First-principles data

Task: estimate the PBE0-D3(BJ) result for the gas-phase reaction SiMe2(OMe)2 + H2O → SiMe(OH)(OMe)2 + CH4 (remark: not checked against measurements; the barrier from the reactants' complex may be much higher).
Answer: activation enthalpy at 298 K (one step, from separated reactants) 163.3 kJ/mol and activation entropy at 298 K and 1 bar (one step, from separated reactants) -171 J/(mol K)

Q: What does HSE06 hybrid DFT give for tantalum in an interstitial position in 4H-SiC (lowest-energy structure taken separately for each charge) (remark: not checked against measurements)?
A: The relaxation volume (charge +1, Fermi level at the valence band top) is 18.1 Å³, the relaxation volume (charge +1, Fermi level at the conduction band bottom) is 18.5 Å³, the slope of the formation energy with tensile biaxial strain in the (001) plane (charge +1, Fermi level at the valence band top) is -485 meV/%, the slope of the formation energy with tensile strain under uniaxial stress along [100] (charge +1, Fermi level at the valence band top, minimum over orientations) is -196 meV/% and the slope of the formation energy with tensile strain under uniaxial stress along [100] (charge +1, Fermi level at the valence band top, maximum over orientations) is -183 meV/%.

Q: What does B3LYP-D4/C-PCM give for the first transition state in the aqueous cleavage of the Ti-N bond of Ti(OOH)(OH)2-NHTi(OH)3 (a cluster model of titanium nitride in peroxide) by H3PO4 (3 further explicit waters, etchant at 1 mol/L, a path on which the metal first binds the new group; at this point: Ti-O forms)?
A: The Ti-N distance (bond to the leaving group) is 2.134 Å, the magnitude of the imaginary frequency is 51 cm-1, the Ti-O distance (forming bond) is 2.959 Å and the angle between the forming bond and the bond to the leaving group is 71 degrees.

Task: estimate the r2SCAN ΔSCF result for an In atom (with a share of the trapped electrons; neighbours O at 2.12, 2.12, 2.13 and 2.58 Å; nearest metal In at 2.73 Å; 4.97 Å from the defect) at interstitial H (charge -1; as a hydroxyl; nearest metals In at 2.7 Å, In at 2.8 Å, In at 2.9 Å, Ga at 2.9 Å and Ga at 2.9 Å) in amorphous InGaZnO_x (In/Ga/Zn molar ratio 2/1/1) (remark: not checked against measurements; a learned potential made the glass; metals trap two of the electrons, and in HSE06 such forms are almost never as stable as charge +1; includes a lasting rearrangement of the glass; without the cell's charged background, about 0.2 eV higher per unit of positive charge).
Answer: core-level In 3d binding-energy shift (relative to its element's mean in the defect-free film) -0.36 eV